First-principles data

r2SCAN predicts that an In atom (bonded to 6 O; 2.53 Å from the defect) at interstitial H (charge -1; as H on metal; nearest metals Ga at 1.6 Å, In at 2.5 Å, In at 2.5 Å, Zn at 2.6 Å and Ga at 2.6 Å) in amorphous InGaZnO₄ with a low mass density of 5.53 g cm⁻³ (remark: such values missed their lab check, which had only other elements; a learned potential made the glass; usually not the lowest form at this charge) has a ¹¹⁵In nuclear quadrupole coupling constant (C_Q) of 140 MHz and a quadrupole asymmetry parameter η of 0.73.